Compound & Symmetry & Method & ε$_2$^inter(3 eV) & ε$_2$^inter(5 eV) \\
\hline
tetragonal Al$_2$CuRu & P4/mmm, no. 123 & DFT (r2SCAN) & 7.6 & 8.6 \\